Calculated properties

LDA+SOC predicts that MnAu [Pm-3m] (+1% uniaxial strain along [001]) has a magnetization M of 0.00 μB/atom.

HSE06 predicts that FeCoF4 [Cmmm] has a magnetization M of 0.17 μB/atom.

r²SCAN predicts that tetragonal BaMnPb2 [I4/mmm, tetragonal] has a magnetization M of 0.00 μB/atom.

LDA predicts that hexagonal VTaSe4 [P-6m2, hexagonal] has a magnetization M of 0.12 μB/atom.